Calculated properties

When YbNiIr (Imma) is calculated with r²SCAN, the average Bader volume of Yb is 14.2 Å³, the average Bader volume of Ni is 13.5 Å³ and the average Bader volume of Ir is 20.5 Å³.
We ran r²SCAN on Mg<sub>2</sub>TaPd<sub>8</sub> (C2/m) and found that its intraband plasma frequency is 3.13 eV, its root mean square (RMS) electron velocity on the Fermi surface is 3.37 ×10⁵ m/s, its ρ<sub>0λ</sub> product is 19.8 ×10⁻¹⁶ Ω m², its plasma frequency along the direction where it is lowest is 2.55 eV, its maximum plasma frequency is 3.57 eV and its resistivity × MFP along the best axis is 16.1 ×10⁻¹⁶ Ω m².